## Bi2Si3O9 in P63/m
r²SCAN results
stabilization energy due to electron self-trapping: 0.44 eV
energy of the self-trapped electron level below the conduction band edge: 1.70 eV
self-trapping energy E$_{ST}$ of an electron polaron on a metal or metalloid atom: 0.44 eV

## X1 phase YSO
r²SCAN results
stabilization energy due to electron self-trapping: 0.57 eV
energy of the self-trapped electron level below the conduction band edge: 1.50 eV
depth of the self-trapped electron level on Y: 1.50 eV

## SrTaSbO$_{6}$ in P312, #149
r²SCAN results
stabilization energy due to electron self-trapping: 0.23 eV
energy of the self-trapped electron level below the conduction band edge: 1.42 eV
self-trapping energy E$_{ST}$ of an electron polaron on a metal or metalloid atom: 0.23 eV

## MgV$_{2}$O$_{6}$ (magnesium metavanadate) in P$\bar{3}$, #147
r²SCAN results
stabilization energy due to electron self-trapping: 0.50 eV
energy of the self-trapped electron level below the conduction band edge: 1.27 eV

## Na2Mo2O7 in C2/m
r²SCAN results
stabilization energy due to electron self-trapping: 1.17 eV
energy of the self-trapped electron level below the conduction band edge: 2.43 eV
depth of the self-trapped electron level on Mo: 2.43 eV

## Rb$_{4}$NaSnWO$_{3}$F$_{9}$ in R3m, #160
r²SCAN results
stabilization energy due to electron self-trapping: 1.59 eV
energy of the self-trapped electron level below the conduction band edge: 3.68 eV
self-trapping energy E$_{ST}$ of an electron polaron on a metal or metalloid atom: 1.59 eV

## VO(AsO$_{4}$) (vanadyl arsenate) in Cc, #9
r2SCAN+rVV10 results
stabilization energy due to electron self-trapping: 0.45 eV
energy of the self-trapped electron level below the conduction band edge: 1.12 eV
self-trapping energy E$_{ST}$ of an electron polaron on a metal or metalloid atom: 0.45 eV

## TbTa3O9 in C2/m
r²SCAN results
remark: no self-trapped carrier was found
stabilization energy due to electron self-trapping: 0.00 eV